DFT results

compound & symmetry & case & theory & remark & result \\
\hline
Pd2Al3 & #164 & hop of a host Pd atom into an adjacent Pd vacancy, d = 2.93 Å, Δ(x, y, z) = (0.33, 0.67, -0.31) in fractional coordinates & r2SCAN + a wind-force scattering model & this method missed its lab check; its sign is often wrong in transition metals & K (= Z*w·ρ, j ∥ jump direction, negative along the electron flow) -291 micro-ohm cm; wind-force parameter K = Z*w ρ for c-axis current (negative when the electron wind pushes the atom along the electron flow) -326 micro-ohm cm; electron wind force coefficient K, ρZ*_wind, for I ⊥ c axis (negative if the atom is driven along the electron flow) -275 micro-ohm cm \\
C & Fd-3m & O on C's site next to a vacancy of C, charge -1, spin 3/2, about Cs symmetry, nucleus: C with 3 C at 1.48 Å, with the most spin & HSE & the ground state is unsure & principal ¹³C hyperfine coupling constant of smallest magnitude 35.5 MHz; principal ¹³C hyperfine coupling constant of intermediate magnitude 35.8 MHz; principal ¹³C hyperfine coupling constant of largest magnitude 113 MHz; core spin-polarisation contribution to the ¹³C Fermi contact term -30.6 MHz \\
V_Si near the interface of 4H-SiC with SiO2 on both polar c-plane faces & - & 6.4 Å deep in 4H-SiC from interface 2, SiO2 on the (000-1) C face, 4-fold C-coordinated site & HISS & one site in one model; a metastable level in HSE06; the defect moves or rebonds away from this site; a broken-symmetry spin state; the same calculation in HSE06 missed its lab check & +1/0 trap level above the valence band edge of 4H-SiC 2.42 eV; 0/-1 trap level above the valence band edge of 4H-SiC 2.05 eV \\
clean Cu(111) & - & tetrakis(dimethylamido)hafnium adsorbed on a full inhibitor layer of acetylacetone (enol) (bound by Hacac → C5H7O2* + ½ H2; 2.7 per nm²), less one molecule per cell,, supercell area of 1.48 nm² & transition-state theory on r2SCAN+rVV10 & not checked against measurements; the inhibitors move aside, over an unknown barrier; with estimated vibrations & molecular desorption activation energy from the local Arrhenius slope at 250 °C 1.15 eV; log10(A_des / s⁻¹) for molecular desorption at 250 °C 22.3; lg(k_des/s⁻¹), molecular desorption, T = 150 °C 8.6; lg(k_des/s⁻¹), molecular desorption, T = 250 °C 11.2; lg(k_des/s⁻¹), molecular desorption, T = 350 °C 13.0 \\